Cu at the bcc Mo Σ5 (310)[001] symmetric tilt GB, one solute atom per 0.78 nm²; r2SCAN (remark: only its sign was checked against measurements); change in ideal work of separation per segregant atom, Rice-Wang thermodynamic model, segregant at its most favourable site on either fracture surface (negative if embrittling) -1.08 eV; ΔW_sep (solute at its lowest-energy fracture-surface site) -0.22 J/m2
lead impurity at the CSL Σ9 (221)[1-10] symmetric tilt boundary in fcc copper, one solute atom per 0.77 nm²; RPBE (remark: only its sign in r2SCAN was checked against measurements); change in ideal work of separation per segregant atom, Rice-Wang thermodynamic model, segregant at its most favourable site on either fracture surface (negative if embrittling) -1.70 eV